DFT results

Formula  Symmetry  Case  Method  Result
AlTi2Se4  P21/m  double counting: fixed, kelvin: 600  r²SCAN+DMFT at 600 K with a fixed double counting, paramagnetic  PM-state E_gap (DMFT) 0.0 eV; maximum persistent local magnetic moment along one axis in the paramagnetic state (DMFT) 0.66 μ_B; largest equal-time local moment ⟨m_z²⟩^(1/2) from dynamical mean-field theory (DMFT) 1.67 μ_B
Mn2TiSi  Fm-3m  double counting: fixed, kelvin: 600  r²SCAN+DMFT at 600 K with a fixed double counting, paramagnetic  PM-state E_gap (DMFT) 0.0 eV
VO  Pmmn  double counting: following, kelvin: 600  PBEsol+DMFT at 600 K, paramagnetic  PM-state E_gap (DMFT) 2.3 eV; maximum persistent local magnetic moment along one axis in the paramagnetic state (DMFT) 2.90 μ_B; largest equal-time local moment ⟨m_z²⟩^(1/2) from dynamical mean-field theory (DMFT) 2.94 μ_B
tetragonal Pd₃CoFe₂  P4/mmm, tetragonal  double counting: fixed, kelvin: 600  r²SCAN+DMFT at 600 K with a fixed double counting, paramagnetic  PM-state E_gap (DMFT) 0.0 eV; maximum persistent local magnetic moment along one axis in the paramagnetic state (DMFT) 2.70 μ_B; largest equal-time local moment ⟨m_z²⟩^(1/2) from dynamical mean-field theory (DMFT) 2.90 μ_B
B2 RhFe  -  double counting: fixed, kelvin: 600  r²SCAN+DMFT at 600 K with a fixed double counting, paramagnetic  PM-state E_gap (DMFT) 0.0 eV; maximum persistent local magnetic moment along one axis in the paramagnetic state (DMFT) 2.79 μ_B; largest equal-time local moment ⟨m_z²⟩^(1/2) from dynamical mean-field theory (DMFT) 2.96 μ_B
rhombohedral Tc₂V₂Ti  R3̄m, rhombohedral  double counting: fixed, kelvin: 1200  r²SCAN+DMFT at 1200 K with a fixed double counting, paramagnetic  PM-state E_gap (DMFT) 0.0 eV; DMFT mass enhancement 1/Z 1.15
monoclinic KMo₂P₃O₁₂  C2, monoclinic  double counting: following, kelvin: 1200  PBEsol+DMFT at 1200 K, paramagnetic  PM-state E_gap (DMFT) 0.4 eV; maximum persistent local magnetic moment along one axis in the paramagnetic state (DMFT) 1.80 μ_B; largest equal-time local moment ⟨m_z²⟩^(1/2) from dynamical mean-field theory (DMFT) 2.14 μ_B
tetragonal NiN₂O₆  I4₁/a, tetragonal  double counting: following, kelvin: 600  r²SCAN+DMFT at 600 K, paramagnetic  PM-state E_gap (DMFT) 4.2 eV; maximum persistent local magnetic moment along one axis in the paramagnetic state (DMFT) 1.87 μ_B; largest equal-time local moment ⟨m_z²⟩^(1/2) from dynamical mean-field theory (DMFT) 1.91 μ_B
rhombohedral Ti₇Ga₄O₁₆  R3̄m, rhombohedral  u: 4.6, double counting: fixed, kelvin: 600  r²SCAN+DMFT at 600 K with U = 4.6 eV and a fixed double counting, paramagnetic  PM-state E_gap (DMFT) 0.0 eV
orthorhombic Pd₂Ni₇  Immm, orthorhombic  u: 3.0, double counting: fixed, kelvin: 600  r²SCAN+DMFT at 600 K with U = 3 eV and a fixed double counting, paramagnetic  PM-state E_gap (DMFT) 0.0 eV; DMFT mass enhancement 1/Z 1.32; maximum persistent local magnetic moment along one axis in the paramagnetic state (DMFT) 0.30 μ_B
hexagonal MnAs  P6₃/mmc, hexagonal  double counting: fixed, kelvin: 600  r²SCAN+DMFT at 600 K with a fixed double counting, paramagnetic  PM-state E_gap (DMFT) 0.0 eV; maximum persistent local magnetic moment along one axis in the paramagnetic state (DMFT) 3.50 μ_B; largest equal-time local moment ⟨m_z²⟩^(1/2) from dynamical mean-field theory (DMFT) 3.66 μ_B